Computed values

We ran DFT (r2SCAN) on an O atom (bonded to 1 Ga and 3 Zn; 2.84 Å from the defect) at interstitial H (charge +1; as a hydroxyl; nearest metals Ga at 2.3 Å, In at 2.5 Å, Ga at 2.5 Å, Zn at 2.6 Å and Ga at 2.7 Å) in InGaZnO4 (amorphous, quench rate = 270 K/ps) (remark: not checked against measurements; a learned potential made the glass; without the cell's charged background, about 0.2 eV higher per unit of positive charge; with the core hole its sign may differ) and found that its initial-state chemical shift of the O 1s binding energy from its mean in the defect-free film is 0.20 eV and its change in the atom's initial-state O 1s binding energy on introducing the defect is 0.20 eV.
When an O atom (bonded to 2 In and 1 Zn; to 2 In and 2 Zn without the defect; 2.23 Å from the defect) at an O vacancy (charge +2; the missing O was bonded to 2 In and 2 Zn; nearest metals Zn at 1.8 Å, Zn at 2.4 Å, In at 2.6 Å, Zn at 2.6 Å and In at 2.7 Å) in a-InZnO (In:Zn = 1:3) is calculated with DFT (r2SCAN) (remark: not checked against measurements; a learned potential made the glass; without the cell's charged background, about 0.2 eV higher per unit of positive charge; with the core hole its sign may differ), the initial-state chemical shift of the O 1s binding energy from its mean in the defect-free film is -0.06 eV and the change in the atom's initial-state O 1s binding energy on introducing the defect is -0.15 eV.
We ran DFT (r2SCAN) on an O atom (bonded to 1 In and 3 Zn; 3.45 Å from the defect) at an O vacancy (charge 0; the missing O was bonded to 2 In, 1 Ga and 1 Zn; nearest metals Ga at 1.6 Å, In at 1.8 Å, Zn at 2.3 Å, In at 2.7 Å and In at 3.5 Å) in a-InGaZnO (In:Ga:Zn = 5:1:6) (remark: not checked against measurements; a learned potential made the glass; with the core hole its sign may differ) and found that its initial-state chemical shift of the O 1s binding energy from its mean in the defect-free film is 0.01 eV and its change in the atom's initial-state O 1s binding energy on introducing the defect is 0.19 eV.
We ran DFT (r2SCAN) on an O atom (bonded to 2 Ga and 1 Zn; 3.62 Å from the defect) at interstitial H (charge -1; as a hydroxyl; nearest metals Ga at 2.5 Å, Ga at 2.5 Å, Zn at 2.5 Å, Zn at 2.6 Å and Zn at 2.8 Å) in a-GaZnO (Ga:Zn = 1:1) (remark: not checked against measurements; a learned potential made the glass; metals trap two of the electrons, and in HSE06 such forms are almost never as stable as charge +1; without the cell's charged background, about 0.2 eV higher per unit of positive charge; with the core hole its sign may differ) and found that its initial-state chemical shift of the O 1s binding energy from its mean in the defect-free film is 0.27 eV and its change in the atom's initial-state O 1s binding energy on introducing the defect is -0.11 eV.
When an O atom (bonded to 1 In and 4 Zn; 2.67 Å from the defect) at interstitial H (charge -1; as a hydroxyl; nearest metals Zn at 2.5 Å, Zn at 2.5 Å, Zn at 2.6 Å, In at 2.6 Å and In at 2.6 Å) in a-InZnO (In:Zn = 1:1) is calculated with DFT (r2SCAN) (remark: not checked against measurements; a learned potential made the glass; metals trap two of the electrons, and in HSE06 such forms are almost never as stable as charge +1; without the cell's charged background, about 0.2 eV higher per unit of positive charge; with the core hole its sign may differ), the initial-state chemical shift of the O 1s binding energy from its mean in the defect-free film is -0.17 eV and the change in the atom's initial-state O 1s binding energy on introducing the defect is 0.20 eV.
When an O atom (bonded to 2 In and 2 Zn; 2.72 Å from the defect) at an O vacancy holding one H (charge -1; as H on metal; the missing O was bonded to 3 In; nearest metals In at 2.1 Å, In at 2.1 Å, In at 2.2 Å, Ga at 3.3 Å and In at 3.3 Å) in amorphous In-Ga-Zn oxide (In:Ga:Zn = 2:1:2) is calculated with DFT (r2SCAN) (remark: not checked against measurements; a learned potential made the glass; metals trap two of the electrons, and in HSE06 such forms are almost never as stable as charge +1; without the cell's charged background, about 0.2 eV higher per unit of positive charge; with the core hole its sign may differ), the initial-state chemical shift of the O 1s binding energy from its mean in the defect-free film is 0.17 eV and the change in the atom's initial-state O 1s binding energy on introducing the defect is 0.05 eV.
When an O atom (bonded to 1 In and 3 Zn; 3.53 Å from the defect) at interstitial H (charge -1; as a hydroxyl; nearest metals In at 2.6 Å, In at 2.7 Å, In at 2.8 Å, In at 2.8 Å and Zn at 3.1 Å) in a-InGaZnO (In:Ga:Zn = 4:2:3) is calculated with DFT (r2SCAN) (remark: not checked against measurements; a learned potential made the glass; it may ionize in a larger cell; metals trap two of the electrons, and in HSE06 such forms are almost never as stable as charge +1; includes a lasting rearrangement of the glass; without the cell's charged background, about 0.2 eV higher per unit of positive charge; with the core hole its sign may differ), the initial-state chemical shift of the O 1s binding energy from its mean in the defect-free film is -0.31 eV and the change in the atom's initial-state O 1s binding energy on introducing the defect is -0.83 eV.
We ran DFT (r2SCAN) on an O atom (of a hydroxyl; neighbours Zn at 1.97 Å (which has 4 O), Zn at 2.02 Å (4 O), In at 2.24 Å (6 O); H at 1.006 Å; 1.01 Å from the defect) at interstitial H (charge +1; as a hydroxyl; nearest metals Zn at 2.2 Å, Ga at 2.4 Å, Zn at 2.4 Å, In at 2.6 Å and In at 2.8 Å) in a-InGaZnO (In:Ga:Zn = 2:1:1) (remark: not checked against measurements; a learned potential made the glass; without the cell's charged background, about 0.2 eV higher per unit of positive charge; with the core hole its sign may differ) and found that its initial-state chemical shift of the O 1s binding energy from its mean in the defect-free film is 0.88 eV and its change in the atom's initial-state O 1s binding energy on introducing the defect is 1.68 eV.
We ran DFT (r2SCAN) on an O atom (bonded to 3 In and 1 Zn; to 2 In and 1 Zn without the defect; 3.84 Å from the defect) at interstitial H (charge -1; as H on metal; nearest metals In at 1.8 Å, In at 2.5 Å, In at 2.9 Å, Zn at 3.3 Å and Zn at 3.5 Å) in a-InGaZnO (In:Ga:Zn = 4:1:1) (remark: not checked against measurements; a learned potential made the glass; usually not the lowest form at this charge; includes a lasting rearrangement of the glass; without the cell's charged background, about 0.2 eV higher per unit of positive charge; with the core hole its sign may differ) and found that its initial-state chemical shift of the O 1s binding energy from its mean in the defect-free film is -0.28 eV and its change in the atom's initial-state O 1s binding energy on introducing the defect is 0.17 eV.
We ran DFT (r2SCAN) on an O atom (bonded to 4 In; 3.14 Å from the defect) at an O vacancy holding one H (charge +1; as H on metal; the missing O was bonded to 3 In and 1 Zn; nearest metals Zn at 2.0 Å, In at 2.2 Å, In at 2.5 Å, In at 2.5 Å and In at 3.6 Å) in a-InGaZnO (In:Ga:Zn = 3:1:2) (remark: not checked against measurements; a learned potential made the glass; without the cell's charged background, about 0.2 eV higher per unit of positive charge; with the core hole its sign may differ) and found that its initial-state chemical shift of the O 1s binding energy from its mean in the defect-free film is -0.13 eV and its change in the atom's initial-state O 1s binding energy on introducing the defect is 0.13 eV.
When an O atom (bonded to 1 In, 1 Ga and 1 Zn; 3.13 Å from the defect) at interstitial H (charge -1; as H on metal; nearest metals Zn at 1.7 Å, In at 1.9 Å, In at 3.0 Å, In at 3.3 Å and Ga at 3.4 Å) in a-InGaZnO (In:Ga:Zn = 3:1:1) is calculated with DFT (r2SCAN) (remark: not checked against measurements; a learned potential made the glass; usually not the lowest form at this charge; without the cell's charged background, about 0.2 eV higher per unit of positive charge; with the core hole its sign may differ), the initial-state chemical shift of the O 1s binding energy from its mean in the defect-free film is -0.23 eV and the change in the atom's initial-state O 1s binding energy on introducing the defect is -0.03 eV.
When an O atom (bonded to 1 Ga and 2 Zn; 2.68 Å from the defect) at an O vacancy holding one H (charge +1; as H on metal; the missing O was bonded to 1 In, 1 Ga and 1 Zn; nearest metals Ga at 1.8 Å, In at 2.1 Å, Zn at 2.5 Å, Ga at 2.8 Å and Zn at 3.4 Å) in a-InGaZnO (In:Ga:Zn = 1:2:1) is calculated with DFT (r2SCAN) (remark: not checked against measurements; a learned potential made the glass; without the cell's charged background, about 0.2 eV higher per unit of positive charge; with the core hole its sign may differ), the initial-state chemical shift of the O 1s binding energy from its mean in the defect-free film is 0.10 eV and the change in the atom's initial-state O 1s binding energy on introducing the defect is 0.32 eV.
We ran DFT (r2SCAN) on an O atom (bonded to 2 In and 2 Ga; 3.34 Å from the defect) at an O vacancy (charge 0; the missing O was bonded to 3 In and 1 Ga; nearest metals Ga at 1.8 Å, In at 1.8 Å, In at 2.2 Å, In at 2.5 Å and Ga at 3.3 Å) in a-InGaO (In:Ga = 1:1) (remark: not checked against measurements; a learned potential made the glass; with the core hole its sign may differ) and found that its initial-state chemical shift of the O 1s binding energy from its mean in the defect-free film is -0.35 eV and its change in the atom's initial-state O 1s binding energy on introducing the defect is -0.14 eV.
When an O atom (bonded to 3 In and 1 Ga; 2.40 Å from the defect) at interstitial H (charge +1; as a hydroxyl; nearest metals Ga at 2.4 Å, In at 2.5 Å, Ga at 2.5 Å, In at 2.6 Å and In at 3.3 Å) in amorphous In-Ga oxide (In:Ga = 3:1) is calculated with DFT (r2SCAN) (remark: not checked against measurements; a learned potential made the glass; without the cell's charged background, about 0.2 eV higher per unit of positive charge; with the core hole its sign may differ), the initial-state chemical shift of the O 1s binding energy from its mean in the defect-free film is 0.05 eV and the change in the atom's initial-state O 1s binding energy on introducing the defect is 0.11 eV.
We ran DFT (r2SCAN) on an O atom (bonded to 3 Ga; 2.88 Å from the defect) at interstitial H (charge -1; as H on metal; nearest metals Zn at 1.7 Å, Zn at 1.7 Å, Ga at 2.8 Å, Ga at 3.0 Å and Ga at 3.4 Å) in a-InGaZnO (In:Ga:Zn = 1:3:2) (remark: not checked against measurements; a learned potential made the glass; usually not the lowest form at this charge; without the cell's charged background, about 0.2 eV higher per unit of positive charge; with the core hole its sign may differ) and found that its initial-state chemical shift of the O 1s binding energy from its mean in the defect-free film is 0.66 eV and its change in the atom's initial-state O 1s binding energy on introducing the defect is 0.07 eV.
When an O atom (bonded to 2 In and 2 Zn; 3.32 Å from the defect) at an O vacancy (charge +2; the missing O was bonded to 1 Ga and 2 Zn; nearest metals Zn at 2.4 Å, Ga at 2.5 Å, Zn at 2.7 Å, Zn at 3.0 Å and Zn at 3.4 Å) in amorphous In-Ga-Zn oxide (In:Ga:Zn = 5:1:3) is calculated with DFT (r2SCAN) (remark: not checked against measurements; a learned potential made the glass; includes a lasting rearrangement of the glass; without the cell's charged background, about 0.2 eV higher per unit of positive charge; with the core hole its sign may differ), the initial-state chemical shift of the O 1s binding energy from its mean in the defect-free film is 0.54 eV and the change in the atom's initial-state O 1s binding energy on introducing the defect is 0.29 eV.
We ran DFT (r2SCAN) on an O atom (bonded to 3 In and 1 Ga; 3.04 Å from the defect) at an O vacancy (charge 0; the missing O was bonded to 4 In; nearest metals In at 1.7 Å, In at 2.3 Å, In at 2.6 Å, In at 2.7 Å and Ga at 3.4 Å) in a-InGaZnO (In:Ga:Zn = 10:1:1) (remark: not checked against measurements; a learned potential made the glass; it may ionize in a larger cell; with the core hole its sign may differ) and found that its initial-state chemical shift of the O 1s binding energy from its mean in the defect-free film is 0.23 eV and its change in the atom's initial-state O 1s binding energy on introducing the defect is -0.01 eV.
When an O atom (bonded to 2 Ga and 1 Zn; 2.82 Å from the defect) at an O vacancy holding two H (charge 0; as two H on metals; the missing O was bonded to 3 Ga; nearest metals Ga at 1.6 Å, Ga at 2.0 Å, Ga at 2.1 Å, Ga at 3.5 Å and Ga at 3.5 Å) in amorphous Ga-Zn oxide (Ga:Zn = 5:1) is calculated with DFT (r2SCAN) (remark: not checked against measurements; a learned potential made the glass; with the core hole its sign may differ), the initial-state chemical shift of the O 1s binding energy from its mean in the defect-free film is 0.32 eV and the change in the atom's initial-state O 1s binding energy on introducing the defect is 0.21 eV.
When an O atom (bonded to 2 In and 1 Ga; 2.98 Å from the defect) at interstitial H (charge -1; as a hydroxyl; nearest metals Ga at 2.4 Å, In at 2.8 Å, In at 2.9 Å, In at 3.1 Å and Ga at 3.1 Å) in a-InGaZnO (In:Ga:Zn = 3:2:1) is calculated with DFT (r2SCAN) (remark: not checked against measurements; a learned potential made the glass; metals trap two of the electrons, and in HSE06 such forms are almost never as stable as charge +1; includes a lasting rearrangement of the glass; without the cell's charged background, about 0.2 eV higher per unit of positive charge; with the core hole its sign may differ), the initial-state chemical shift of the O 1s binding energy from its mean in the defect-free film is -0.06 eV and the change in the atom's initial-state O 1s binding energy on introducing the defect is -0.16 eV.